{"compound": "reaction Mo((CH3)3CN)2(N(CH3)2)2(g) + NH3(g) → Mo(s) + 5 HCN(g) + 7 CH4(g)", "method": "ωB97M-V with measured sublimation enthalpies", "remark": "this method missed its lab check", "heat of reaction at 298 K (ΔH) [eV]": 2.50}
{"compound": "the reaction Ir(C2H4)2(acac)(g) + 5/2 H2(g) → Ir(s) + 2 C2H4(g) + 2 CO(g) + 3 CH4(g)", "system": "acac: acetylacetonate", "method": "CCSD(T) with measured sublimation enthalpies", "heat of reaction at 298 K (ΔH) [eV]": -0.99}